First-principles data

- Si-site vacancy in the interface region of Al2O3 on a 4H-SiC(0001) substrate, 5.9 Å from interface 1 toward the 4H-SiC bulk, Si face (0001) of 4H-SiC in contact with Al2O3, C-coordinated site, CN = 4: HSE06 (remark: one site in one model; shallow levels aren't counted; the defect moves or rebonds away from this site) trap charge state in equilibrium with E_F at E_v of 4H-SiC 2 e, most stable charge state when E_F lies at the CBM of 4H-SiC -3 e
- H interstitial near the polar-face interfaces of SiO2 on 4H-SiC, model 3, 3.1 Å from interface 1 on the amorphous SiO2 side, Si face (0001) of 4H-SiC, q = +1: 1 O bonds, q = -1: 1 Si bonds: HISS (remark: one site in one model; shallow levels aren't counted; its depth differs with its charge) trap charge state in equilibrium with E_F at E_v of 4H-SiC 1 e, most stable charge state when E_F lies at the CBM of 4H-SiC -1 e